Computed values

[RPBE//rev-vdW-DF2] reaction 29/4 NiSi2(s) + NiCp(NO)(g) → 1/4 Si3N4(s) + 33/4 NiSi(s) + 1/2 SiO2(s) + 5 SiC(s) + 5/2 H2(g) (remark: this method missed its lab check, putting depositions too far uphill): electronic reaction energy = -8.03 eV, reaction free energy with each gas at 1 bar (200 °C) = -8.59 eV, reaction free energy with each gas at 1 bar (300 °C) = -8.60 eV, reaction free energy with each gas at 1 bar (400 °C) = -8.62 eV
[rev-vdW-DF2] atomic Cl adsorbed on TiN(111), with a full layer of O in the places of the next N, adsorbate loading of 1.08 per nm² (remark: not checked against measurements; an idealized termination; a bond of the surface opens): adsorption energy (negative if bound) = -3.36 eV, adsorption energy (against half a free Cl2 molecule) = -1.94 eV
[HSE06] α-quartz SiO2 (P3221), Os on Si's site, charge +1, spin 1/2, about C2 symmetry, nucleus: Si with 4 O at 1.60 to 1.62 Å, 5.56 Å from the atom with the most spin, mean of 2 alike: net spin on the atom (in its Voronoi cell) = 0.000 electrons
[RPBE ΔSCF on r2SCAN+rVV10 geometries] pristine Cu(111), O atom (bonded to C, and to Cu of the surface) of intact adsorbed MeCHO, coverage = 1.14/nm2: core-level O 1s binding energy (from the Fermi level, calibrated to one measured line) = 531.67 eV